First-principles data

* ZnCrO3 (R-3, No. 148): HSE06 hybrid DFT enthalpy of formation -1.64 eV atom⁻¹
* HgBe5S3Se3 (P3m1, No. 156): r2SCAN meta-GGA lowest optical phonon frequency at Γ (imaginary shown as negative) 28.39 cm⁻¹, mean clamped-ion dielectric constant 5.832, n∞ (orientational average) 2.415
* V2WTa2 (R-3m): HSE06 hybrid DFT calculated energy gap 0.00 eV
* BaNiZnCl6 (P312, No. 149): HSE06 hybrid DFT K0 36 GPa